Al(CH₃)₂F on Al-terminated Ni₂Al₃(101̄1)
functional: rev-vdW-DF2
shortest adsorbate-surface Al-Al bond length: 2.66 Å
shortest F-Al distance (adsorbate F, surface Al): 1.82 Å
max. Al-C bond length (adsorbate): 1.98 Å
intra-adsorbate Al–F bond length: 1.90 Å

Al(iPr-amd)(CH3) adsorbed on Al-terminated NiAl(100), iPr-amd: N,N'-diisopropylacetamidinate
functional: rev-vdW-DF2
shortest adsorbate-surface Al-Al bond length: 2.51 Å
shortest C-Al distance (adsorbate C, surface Al): 2.07 Å
shortest N-Al distance (adsorbate N, surface Al): 2.01 Å
max. Al-C bond length (adsorbate): 2.52 Å
maximum C–C bond distance in the adsorbate: 1.53 Å
intra-adsorbate Al–N bond length: 1.99 Å